First-principles data

O trapped at a vacancy of Mo in Mo2C (Pbcn) (O next to 5 Mo and 2 C, including the vacancy's formation, O taken from O2 gas, removed Mo referred to the pure element) was studied in r2SCAN+rVV10 on rescaled r2SCAN geometries (remark: not checked against measurements; a lower form may have been missed), where its solution energy without ZPE correction equals 0.91 eV and its dissolution energy with r2SCAN zero-point correction equals 0.94 eV. the reaction Co(iPr-amd)2(g) + 3/2 chd(g) → Co(s) + 21/2 C2H4(g) + 4 HCN(g) (chd: 1,3-cyclohexadiene, iPr-amd: N,N'-diisopropylacetamidinate) was studied in rev-vdW-DF2 (remark: this method missed its lab check, putting depositions too far uphill), where its electronic energy of reaction equals 12.48 eV, its reaction free energy ΔG(T = 200 °C, p_i = 1 bar for each gas) equals 1.76 eV, its reaction free energy ΔG(T = 300 °C, p_i = 1 bar for each gas) equals -0.23 eV and its reaction free energy ΔG(T = 400 °C, p_i = 1 bar for each gas) equals -2.19 eV. Within r²SCAN, an O atom (bonded to 2 Ga and 1 Zn; 3.05 Å from the defect) at an O vacancy holding one H (charge +1; as H on metal; the missing O was bonded to 2 Ga and 2 Zn; nearest metals Zn at 1.9 Å, Ga at 1.9 Å, Zn at 2.4 Å, Ga at 2.4 Å and Zn at 3.4 Å) in amorphous Ga-Zn oxide (Ga:Zn = 2:1) (remark: not checked against measurements; a learned potential made the glass; without the cell's charged background, about 0.2 eV higher per unit of positive charge; with the core hole its sign may differ) is found to have an initial-state O 1s core-level binding energy shift relative to the O average in the defect-free film of -0.15 eV and an O 1s binding energy shift without final-state effects, relative to the same atom in the absence of the defect of 0.29 eV. Within GGA-PBEsol, the band of the bend of NH bonded to two Si (the lower in wavenumber of 2 such; 3 modes per cell) at the reacting site before the step N-H* + HfI4 → N-HfI3* + HI on β-Si3N4(0001) with 6.0 NH2 and 6.0 NH per nm² (1.5 nm² cell) (remark: not checked against measurements) is found to have an infrared intensity I_⊥ (per cell, field perpendicular to the surface plane) of 20 km/mol.